First-principles data

According to PET-OMAD-S (machine-learned potential), a substitutional Si impurity at the Ge site (4-fold site) in Sr2Pt4AlGe3 [P-4m2] (1 out of 12) has a substitution energy of -0.34 eV.